compound; case; method; remark; result
low-cristobalite SiO2(101) (single-silanol coverage: 4.9 nm⁻²); band of the torsion of OH bonded to Si (one mode per cell) at the reacting site after the step Hf-O-H* + SiMe3(NMe2) → Hf-O-SiMe3* + HNMe2 (earlier: HfCl4 binds at O-H and loses Cl as HCl, then H2O replaces the grafted group's Cl with OH, releasing HCl (three times)), 1.6 nm² supercell; r2SCAN+rVV10; "not checked against measurements; the product may have lower forms"; infrared intensity (per cell, field normal to the surface) 9.0 km/mol
a-InGaZnO4 surface at a coverage of 6.9 OH/nm²; "band of the W-O stretch of O bonded to Ga and W (mixed with the Ga-O stretch of O bonded to Ga and W; one mode per cell) at the reacting site before the step O-H* + O-WF5* → (O)2WF4* + HF (earlier: WF6 binds at O-H and loses F as HF), 1.2 nm² supercell"; rev-vdW-DF2; "not checked against measurements; one small patch, and a learned potential made the glass"; infrared intensity (per cell, field normal to the surface) 27 km/mol
β-Si3N4(0001) surface terminated with 6.0 NH2 and 6.0 NH per nm²; band of the antisymmetric N-H stretch of NH2 bonded to Hf and Si (one mode per cell) at the reacting site after the step N-Hf(NH2)(NMe2)2* + NH3 → N-Hf(NH2)2(NMe2)* + HNMe2 (earlier: Hf(NMe2)4 binds at N-H and loses NMe2 as HNMe2, then NH3 replaces the grafted group's NMe2 with NH2, releasing HNMe2), 1.5 nm² supercell; rev-vdW-DF2; "not checked against measurements; the product may have lower forms"; infrared intensity (per cell, field normal to the surface) 0.1 km/mol
hydroxyl-covered monoclinic ZrO2(001) with 7.5 bridged OH groups per nm²; band of the umbrella of CH3 bonded to Si (3 modes per cell) at the reacting site after the step O-H* + SiMe3(NMe2) → O-SiMe3* + HNMe2, 1.1 nm² supercell; PBEsol; "not checked against measurements; the product may have lower forms; rough, from few k-points"; infrared intensity (per cell, summed over both in-plane directions) 110 km/mol
Ru(0001) (clean); "band of the antisymmetric deformation of CH3 bonded to two Ru (the lower in wavenumber of 2 such; one mode per cell) at the reacting site after the step AlMe3 → AlMe2* + Me*, 1.0 nm² supercell"; rev-vdW-DF2; "not checked against measurements; the product may have lower forms"; infrared intensity (per cell, field normal to the surface) 0.0 km/mol
Si(001)(2×1)-H; "band of the bend of GeH bonded to three Si (2 modes per cell) at the reacting site after the step H* + H* → H2(g) (with one atom from each of two neighbouring top atoms that aren't dimerised (SiH-H and GeH-H); each site atom also has an outer H), 2.4 nm² supercell"; PBEsol; "not checked against measurements; the product may have lower forms"; infrared intensity (per cell, field normal to the surface) 0.2 km/mol
bare Mo(110); "band of the skeletal bend at N bonded to two C and two Mo (mixed with the rock of CH3 bonded to N; the higher in wavenumber of 2 such; one mode per cell) at the reacting site after the step SiMe3(NMe2) → SiMe3* + NMe2*, 1.1 nm² cell"; PBEsol; "not checked against measurements; the product may have lower forms"; infrared intensity (per cell, field normal to the surface) 0.0 km/mol
Ir(111) (clean); "band of the rock of CH3 bonded to C (mixed with the wag of CH2 bonded to C and Zn; the 2nd highest in wavenumber of 3 such; one mode per cell) at the reacting site before the step ZnEt* → Zn* + Et* (earlier: ZnEt2 dissociates at its bond to Et), 1.0 nm² supercell"; PBEsol; not checked against measurements; infrared intensity (per cell, field normal to the surface) 42 km/mol